Calculations on interstitial hydrogen in amorphous InGaZnO$_{4}$ (168-atom sample no. 8) with DFT-r2SCAN (remark: a learned potential made the glass; the activation energy is too high, to judge by measurements; corrected for the glass's own relaxation) yield an E$_{m}$ (long-range, from the deepest site), q = +1 of 1.37 eV.